Q: What does RPBE give for diffusion of the pair of substitutional Al and a vacancy on Ta sites along the (11-21) twin boundary in WC-type TaN (remark: not checked against measurements; not relaxed in its magnetic state)?
A: The point-defect segregation energy from bulk TaN (negative if exothermic) is -1.96 eV.